DFT results

[DFT-PBEsol] VZnCd2In3 (No. 12): mass density = 7.921 g cm⁻³, mean nearest-neighbour distance = 2.902 angstrom, lattice parameter a = 9.998 angstrom, lattice parameter b = 5.902 angstrom, unit-cell edge length c = 5.919 angstrom, lattice parameter β (conventional cell) = 124.6 degrees
[r2SCAN+rVV10] Ti3NbSe3Te5 (No. 156): mass density = 5.916 g cm⁻³, mean nearest-neighbour distance = 2.684 angstrom, lattice parameter a = 3.644 angstrom, unit-cell edge length c = 27.12 angstrom, ⟨d⟩ from the Nb site to its 6 NNs = 2.717 angstrom
[DFT-r2SCAN] SrCuNiP2 (No. 5): mass density = 5.688 g cm⁻³, mean nearest-neighbour distance = 2.476 angstrom, lattice parameter a = 5.727 angstrom, lattice parameter b = 17.19 angstrom, unit-cell edge length c = 5.618 angstrom, lattice parameter β (conventional cell) = 120.6 degrees
[r2SCAN+rVV10] PtVMoS6 (Cm): mass density = 5.541 g cm⁻³, mean nearest-neighbour distance = 2.355 angstrom, lattice parameter a = 12.36 angstrom, lattice parameter b = 3.323 angstrom, unit-cell edge length c = 8.055 angstrom, lattice parameter β (conventional cell) = 104.5 degrees
[DFT-r2SCAN] Au7Pb (Fm-3m): mass density = 17.55 g cm⁻³, mean nearest-neighbour distance = 2.982 angstrom, lattice parameter a = 8.436 angstrom, ⟨d⟩ from the Au site to its 12 NNs = 2.982 angstrom
[DFT-r2SCAN] TiCu7 (No. 225): mass density = 8.347 g cm⁻³, mean nearest-neighbour distance = 2.588 angstrom, lattice parameter a = 7.319 angstrom, ⟨d⟩ from the Cu site to its 12 NNs = 2.588 angstrom
[DFT-PBEsol] Fe6PtNi (No. 225), +0.75% (110) biaxial strain: mass density = 10.33 g cm⁻³, mean nearest-neighbour distance = 2.544 angstrom, minimum first-shell coordination distance d_min of Ni = 2.544 angstrom, distance from nickel to the furthest atom in its first coordination sphere = 2.579 angstrom, strain perpendicular to the (110) plane = -1.503 %
[DFT-r2SCAN] Y2Cu2Al (No. 65): mass density = 5.450 g cm⁻³, mean nearest-neighbour distance = 2.704 angstrom, lattice parameter a = 4.138 angstrom, lattice parameter b = 13.60 angstrom, unit-cell edge length c = 3.594 angstrom, ⟨d⟩ from the Al site to its 2 NNs = 2.682 angstrom